Calculated properties

With r2SCAN, we obtain for ordered Ga$_{0.5}$Al$_{0.5}$N [#156] a shear modulus of 122 GPa and a Young's modulus of 306 GPa.
Calculations on TeSO$_{5}$ [#2] with r2SCAN yield a shear modulus of 23 GPa and a Young's modulus of 58 GPa.
Calculations on Ga$_{3}$PSe$_{3}$ [#160] with r²SCAN+rVV10 yield a shear modulus of 35 GPa and a Young's modulus of 88 GPa.
Calculations on Na2Ni3(PO4)2(OH)2 [C2/m] with r²SCAN+U yield a shear modulus of 44 GPa and a Young's modulus of 115 GPa.
Calculations on ordered ZnTe$_{0.2}$Se$_{0.8}$ [#82] with r2SCAN yield a shear modulus of 29 GPa and a Young's modulus of 75 GPa.
With r²SCAN+U, we obtain for Li$_{2}$NiW$_{2}$O$_{8}$ [#2] a shear modulus of 68 GPa and a Young's modulus of 172 GPa.
Calculations on Ag$_{4}$Mo$_{5}$O$_{17}$ [#2] with r2SCAN yield a shear modulus of 20 GPa and a Young's modulus of 53 GPa.
Calculations on C36 Laves phase MgNi$_{2}$ with r²SCAN+rVV10 yield a shear modulus of 70 GPa and a Young's modulus of 180 GPa.